Simulation summary

1. CaHgSn (space group P63/mmc): DFT (r2SCAN) nearest neighbours (Hg–Sn) 2.77 Å, nearest neighbours (Ca–Hg) 3.46 Å
2. orthorhombic WCoIr2 (space group Cmcm): DFT (r2SCAN) nearest neighbours (W–Ir) 2.61 Å, nearest neighbours (Co–Ir) 2.63 Å
3. Sc2Nb3C4 (space group C2/m): DFT (r2SCAN) nearest neighbours (Nb–C) 2.12 Å, nearest neighbours (Sc–C) 2.24 Å
4. monoclinic NaTlMgBr4 (space group P2_1/m): r2SCAN+rVV10 nearest neighbours (Mg–Br) 2.46 Å, nearest neighbours (Na–Br) 2.93 Å, nearest neighbours (Tl–Br) 3.20 Å